Simulation summary

Task: estimate the PBEsol on HSE06 geometries result for a complex of lithium substituting for zinc and fluorine substituting for oxygen (Li_Zn–F_O) in InGaZnO4 (indium gallium zinc oxide) [P2/m] (Ga and Zn ordered in rows, charge +2, spin 1, on the O site with 3 In and 1 Zn at a mean 2.12 Å, about C1 symmetry, nucleus: F with 1 Li at 2.04 Å and 3 In at 2.29 to 2.33 Å, part of the defect, 2.79 Å from the atom with the most spin).
Answer: net spin on the atom (in its Voronoi cell) 0.006 electrons

Q: What does HISS give for a complex of interstitial hydrogen and an oxygen-site vacancy (H_i–V_O) in beta-Ga2O3 (O sublattice position coordinated by 3 Ga atoms, mean separation 1.91 Å, total spin magnetization 1 μB (charge state +2), 0 μB (charge state +1), metastable state of the +2 defect) (remark: one charge is never the lowest (negative U); the pair isn't bound at some charges; the host also self-traps holes; such values missed their lab check)?
A: The vertical photoionization energy (hole release from charge +2) is 2.05 eV.

Q: What does DFT (LDA) give for wurtzite AlN doped with 4.17% Sc on the cation sites (cell and ions relaxed to zero stress, single Al46Sc2N48 SQS cell)?
A: The longitudinal sound speed along c at open circuit is 10.63 km/s.

Task: estimate the binary-encounter-Bethe (BEB) theory on Hartree-Fock orbitals with an ωB97M-V threshold result for gaseous C2H5Cl (name: chloroethane) (remark: not checked against measurements).
Answer: total electron-impact ionization cross section at 12 eV 0.236 Å², total electron-impact ionization cross section at 15 eV 1.06 Å², total electron-impact ionization cross section at 20 eV 3.03 Å², total electron-impact ionization cross section at 30 eV 5.93 Å², total electron-impact ionization cross section at 50 eV 8.34 Å² and total electron-impact ionization cross section at 70 eV 8.82 Å²

Task: estimate the scalar-relativistic r2SCAN result for a pair of neutral Ru and Ir atoms in vacuum (lowest-energy electronic solution found, vs. two non-interacting atoms) (remark: not checked against measurements).
Answer: interaction energy (0.9 Å apart) 401.7 eV and interaction energy (1 Å apart) 239.7 eV

Task: estimate the r2SCAN-D4/SMD//B3LYP-D4 result for the reaction H2O2 + GeH(SiH3)3 → H2O + Ge(OH)(SiH3)3 in aqueous solution (in pure water, 1 M undissociated molecules, continuum solvation only) (remark: checked against only a few measurements).
Answer: Gibbs energy of reaction at 25 °C -337.1 kJ/mol

Task: estimate the rev-vdW-DF2 result for CHCHCCHC* dissociation to CCHCCHC* + H* at the (111) surface of rhodium.
Answer: C-H distance in the transition state (breaking bond) 1.63 Å, magnitude of the transition state's imaginary frequency (rigid slab) 824 cm-1, net Bader charge on the adsorbate in the transition state -0.76 e and zero-point correction to the forward barrier -0.16 eV

Task: estimate the harmonic transition-state theory on optB88-vdW//rev-vdW-DF2 result for the reaction Al(N(CH3)2)(C2H5)2* → Al(C2H5)2* + N(CH3)2* on Al-terminated Al3Ta(110) (remark: the same calculation in rev-vdW-DF2 missed its lab check on barriers).
Answer: log10 of the forward rate constant in s⁻¹ (200 °C) 4.7, log10 of the forward rate constant in s⁻¹ (300 °C) 6.2, log10 of the forward rate constant in s⁻¹ (400 °C) 7.3, log10 of the backward rate constant in s⁻¹ (300 °C, per site at unit coverages) 7.6 and log10 of the reaction probability per collision from the gas (300 °C) 0.0